Calculated properties

When Ge1 Hg1 S1(11-20) in P3m1 (8.9 Å film) is calculated with PBEsol, the surface energy per unit area is 0.23 J/m2.
We ran PBEsol on the (110) surface of La4YIn5 in P4/mmm (10.8 Å film) and found that its surface energy per unit area is 0.89 J/m2.
When platinum disulfide(001) in Fd-3m (12.5 Å film) is calculated with TPSS (remark: doubtful: it includes the strain energy of another functional's geometry), the surface energy per unit area is 0.81 J/m2.
When the (100) surface of VMo in P4/nmm (12.2 Å film) is calculated with LDA (remark: doubtful: it includes the strain energy of another functional's geometry), the surface energy per unit area is 3.64 J/m2.